[DFT (LDA)] HfVW (P3m1), on the lattice of TiVW: density of states N(E) averaged over approximately EF ± 0.2 eV = 1.124 states/eV per atom, average electron speed at the Fermi level = 3.337 10⁵ m/s
[DFT-PBEsol] ordered FeSn₀.₅Ge₀.₅ (No. 123): elastic stiffness c33 = 303.8 GPa, elastic stiffness c44 = 35.59 GPa, Poisson's ratio (Voigt–Reuss–Hill average) = 0.364, polycrystalline longitudinal sound velocity = 5.171 km s⁻¹, polycrystalline transverse sound velocity = 2.388 km s⁻¹, elastic Debye temperature θD = 338.5 K